At the r²SCAN level, intermetallic Co2NbIn (space group P4/mmm) shows a modulus of the niobium nuclear quadrupole coupling e²Qq/h of 41.6 MHz, a highest nuclear quadrupole resonance frequency of niobium of 6.93 MHz, an indium electric field gradient (Vzz) of -11.5 ×10²¹ V/m², a η of the EFG at In of 0.00, a modulus of the indium nuclear quadrupole coupling e²Qq/h of 214 MHz and a highest nuclear quadrupole resonance frequency of indium of 35.7 MHz.

At the r²SCAN level, TbBi2O4Br (space group P4/mmm) shows a modulus of the oxygen nuclear quadrupole coupling e²Qq/h of 4.13 MHz, a highest nuclear quadrupole resonance frequency of oxygen of 1.11 MHz, a bromine electric field gradient (Vzz) of 3.77 ×10²¹ V/m², a η of the EFG at Br of 0.00, a modulus of the bromine nuclear quadrupole coupling e²Qq/h of 28.1 MHz and a highest nuclear quadrupole resonance frequency of bromine of 14.1 MHz.

According to r2SCAN+rVV10, C14H12ClIN2O4 (space group P-1) has a modulus of the chlorine nuclear quadrupole coupling e²Qq/h of 69.3 MHz and a highest nuclear quadrupole resonance frequency of chlorine of 34.9 MHz.

At the r2SCAN+U level, sodium copper americium fluoride (NaCu2AmF8) (space group I422) shows a modulus of the copper nuclear quadrupole coupling e²Qq/h of 85.9 MHz, a highest nuclear quadrupole resonance frequency of copper of 43.0 MHz, a fluorine electric field gradient (Vzz) of 8.09 ×10²¹ V/m² and a η of the EFG at F of 0.34.